{"compound": "PdO2", "space_group": "C2/m, monoclinic", "method": "r2SCAN", "mean surface energy of the equilibrium shape [J/m²]": 0.77, "share of the equilibrium shape on its main form of face [%]": 39, "flatness of the equilibrium shape": 3.81, "elongation of the equilibrium shape": 1.26, "sphericity of the equilibrium shape": 0.64, "formation energy of a 5 nm particle [eV per atom]": -0.331}